Computed values

Compound	System	Theory	Remark	²H C_Q [MHz]	Quadrupolar asymmetry parameter η_Q
amorphous InGaZnO4 with a low mass density of 5.53 g cm⁻³	H atom (neighbours Ga at 1.72 Å (which has 3 O), Ga at 1.72 Å (3 O), In at 2.43 Å (4 O); nearest O at 2.64 and 2.73 Å) at an O vacancy holding one H (charge +1; as H on metal; the missing O was bonded to 1 In and 2 Ga; nearest metals Ga at 1.8 Å, Ga at 1.8 Å, In at 2.2 Å, Zn at 3.4 Å and In at 3.4 Å)	r2SCAN	such values missed their lab check, which had only other elements; a learned potential made the glass	0.076	0.34